DFT results

Ca-doped BaTiO$_{3}$ perovskite (3 Ca replacing Ba per 8 f.u.), single SQS, relaxed to zero stress; DFT-PBEsol (remark: not checked against measurements; the perovskite cell's tilts and polarity may come from its cation order); E − 0.625 E(perovskite BaTiO$_{3}$) − 0.375 E(perovskite CaTiO$_{3}$) 129.6 meV per formula unit